We ran DD-RSH-CAM on a Mo dopant on an Al site in rhombohedral aluminum fluoride (remark: less sure for a partly filled d or f shell; the host's gap may be too wide) and found that its double acceptor level (1-/2-) above E$_v$ is 14.51 eV, its double acceptor level (1-/2-) below E$_c$ is 1.02 eV, its triple acceptor level (2-/3-) above E$_v$ is 15.21 eV and its triple acceptor level (2-/3-) below E$_c$ is 0.32 eV.
We ran r²SCAN on a Ga atom (bonded to 4 O; 3.84 Å from the defect) at an O vacancy holding one H (charge -1; as H on metal; the missing O was bonded to 3 Ga; nearest metals Ga at 1.6 Å, In at 2.2 Å, Ga at 2.3 Å, Ga at 2.9 Å and Ga at 3.4 Å) in a-InGaO (In:Ga = 1:2) (remark: such values missed their lab check; a learned potential made the glass; metals trap two of the electrons, and in HSE06 such forms are almost never as stable as charge +1) and found that its ⁷¹Ga quadrupolar coupling constant C_Q is 17.7 MHz and its quadrupole asymmetry parameter η is 0.65.